formula & case & theory & remark & E(+1/0) − E$_{V}$, with E$_{V}$ of Si [eV] \\
\hline
As on Si's site near the interface of SiO2 on Si(001) (model 3) & 1.6 Å from interface 2 in a-SiO$_{2}$, coordinated by 4 O & HISS & one site in one model; not converged with the cell's size; the same calculation in HSE06 missed its lab check & 0.69 \\